We ran LDA (CP2K, on a learned potential's structure, mesh ang: 28, transmission mesh ang: 130) on Cu Σ5(210) GB + V_Cu (tight site) and found that its specific resistance is 0.143 fΩ m².